methylated a-SiO2 slab modeling SiOCH, bearing 2.8 Si-CH3 groups and 1.4 OH groups per nm², reaction O-H* + Ru(chd)(CO)3 → O-Ru(CO)3(chd·H)* (Ru(chd)(CO)3 = tricarbonyl(1,3-cyclohexadiene)ruthenium) at a full inhibitor layer of acetic acid (bound by AcOH + OH* → C2H3O2* + H2O; 0.7 per nm²), cell footprint 1.45 nm² / r2SCAN+rVV10 (remark: an unconfirmed saddle; one patch of a glass that a learned potential made; the slab may have a lower form) / reacting H···C separation at the transition state 1.26 angstrom / reacting Ru···O separation at the transition state 3.53 angstrom / reacting O···H separation at the transition state 1.71 angstrom / reacting Ru···C separation at the transition state 2.38 angstrom